When CuAg<sub>2</sub>Pt<sub>3</sub> in P-3m1 (ε_[11-20] = +2%, uniaxial) is calculated with PET-MAD-S 1.6 (machine-learned potential) (remark: without LO-TO splitting), the highest optical phonon frequency at Γ is 236 cm-1. When Rh2Fe3 in I4/mmm is calculated with r2SCAN (remark: without LO-TO splitting), the highest optical phonon frequency at Γ is 280 cm-1. When Zn<sub>4</sub>CdSeTe<sub>4</sub> in R3m is calculated with r2SCAN (remark: without LO-TO splitting), the highest optical phonon frequency at Γ is 220 cm-1. When Ti<sub>2</sub>NbC<sub>2</sub>N in Amm2 is calculated with r2SCAN (remark: without LO-TO splitting), the highest optical phonon frequency at Γ is 612 cm-1. When Pb<sub>2</sub>TlRbCl<sub>6</sub> in R3 (using the KTlPb<sub>2</sub>Cl<sub>6</sub> cell parameters) is calculated with HSE06 (remark: without LO-TO splitting), the highest optical phonon frequency at Γ is 239 cm-1. We ran PET-OMat-S (machine-learned potential) on Mg<sub>2</sub>SnK<sub>2</sub>Te<sub>4</sub> in C2/m (remark: without LO-TO splitting) and found that its highest optical phonon frequency at Γ is 286 cm-1. We ran optPBE-vdW on Sn<sub>3</sub>TeSe<sub>5</sub> in R3 (remark: without LO-TO splitting) and found that its highest optical phonon frequency at Γ is 221 cm-1. When PtZrSi in Pnma is calculated with r2SCAN (remark: without LO-TO splitting), the highest optical phonon frequency at Γ is 382 cm-1. We ran PET-MAD-S 1.6 (machine-learned potential) on VScN<sub>2</sub> in R-3m (remark: without LO-TO splitting) and found that its highest optical phonon frequency at Γ is 650 cm-1. When ZnHg<sub>3</sub>SnTe<sub>5</sub> in R3m is calculated with PET-OMAD-S (machine-learned potential) (remark: without LO-TO splitting), the highest optical phonon frequency at Γ is 172 cm-1. When MoWO<sub>6</sub> in R3m (ε_[0001] = +2%, uniaxial) is calculated with r2SCAN (remark: without LO-TO splitting), the highest optical phonon frequency at Γ is 1055 cm-1. We ran r2SCAN on Sr2LuSbO6 in C2/m (on the lattice of Sr2LuBiO6) (remark: without LO-TO splitting) and found that its highest optical phonon frequency at Γ is 707 cm-1.